Calculated properties

| Formula | Symmetry | Method | Result |
|---|---|---|---|
| Sc3AgAu2 | P-3m1, No. 164 | r²SCAN | ħω_p (intraband, unscreened) 4.43 eV; smallest principal value of unscreened ħω_p 4.16 eV; lowest plasmon excitation energy 11.68 eV; plasmonic quality factor −ε_1/ε_2 at 633 nm 0.46; solar absorptance α_s (opaque) 42 %; visible light transmittance of a 10 nm film 58 % |
| NdZnTl | P63/mmc | r²SCAN | ħω_p (intraband, unscreened) 3.18 eV; smallest principal value of unscreened ħω_p 2.02 eV; lowest plasmon excitation energy 11.67 eV; solar absorptance α_s (opaque) 45 %; visible light transmittance of a 10 nm film 31 %; spectral width of the hyperbolic regime 0.00 eV |
| Pd5AuAs | P4/mmm | r²SCAN | ħω_p (intraband, unscreened) 4.07 eV; smallest principal value of unscreened ħω_p 3.86 eV; plasmonic quality factor −ε_1/ε_2 at 633 nm 0.26; solar absorptance α_s (opaque) 38 %; visible light transmittance of a 10 nm film 27 %; spectral width of the hyperbolic regime 0.00 eV |
| Sc4Ru2GaSn | R-3m, No. 166 | r²SCAN | ħω_p (intraband, unscreened) 4.00 eV; lowest plasmon excitation energy 15.50 eV; solar absorptance α_s (opaque) 47 %; visible light transmittance of a 10 nm film 30 %; spectral width of the hyperbolic regime 0.00 eV; absorptive part ε_2 of the interband dielectric function averaged from 800 to 2500 nm 30 |
| YMg2 | Fd-3m | r²SCAN | ħω_p (intraband, unscreened) 3.80 eV; lowest plasmon excitation energy 4.45 eV; above-plasmon transparency window width 0.00 eV; plasmonic quality factor −ε_1/ε_2 at 633 nm 0.23; solar absorptance α_s (opaque) 35 %; visible light transmittance of a 10 nm film 36 % |
| BaMg5Ga3 | Cmcm, No. 63 | r²SCAN | ħω_p (intraband, unscreened) 3.34 eV; smallest principal value of unscreened ħω_p 2.69 eV; lowest plasmon excitation energy 11.02 eV; plasmonic quality factor −ε_1/ε_2 at 633 nm 0.30; solar absorptance α_s (opaque) 36 %; visible light transmittance of a 10 nm film 21 % |
| ScGa | P4/mmm | r²SCAN | ħω_p (intraband, unscreened) 4.13 eV; smallest principal value of unscreened ħω_p 3.56 eV; lowest plasmon excitation energy 14.32 eV; solar absorptance α_s (opaque) 44 %; visible light transmittance of a 10 nm film 24 %; spectral width of the hyperbolic regime 0.00 eV |
| CaPdPtGa2 | I-4m2, No. 119 | r²SCAN | ħω_p (intraband, unscreened) 4.72 eV; smallest principal value of unscreened ħω_p 4.51 eV; lowest plasmon excitation energy 3.09 eV; above-plasmon transparency window width 0.00 eV; plasmonic quality factor −ε_1/ε_2 at 633 nm 0.91; solar absorptance α_s (opaque) 31 % |